ordered SnMoS0.5Se3.5 (space group No. 156) was studied in LDA, where its near-Fermi-level density of states (DOS, window half-width ≈ 0.4 eV) equals 0.483 states/eV per atom.
TaPb2FeO6 (space group No. 225) (+2% biaxial strain in the (111) plane, other dimensions held) was studied in WC (remark: doubtful), where its calculated energy gap equals 0.34 eV.
Within r2SCAN, ZnSiN2 (space group No. 156) is found to have a hole effective mass (harmonic mean over directions) of 0.696 m₀.
CdHgS2 (space group P3m1) (+1% uniaxial strain along [0001]) was studied in Stillinger-Weber (force field) (remark: without LO-TO splitting), where its highest Γ-point phonon frequency equals 369 cm⁻¹.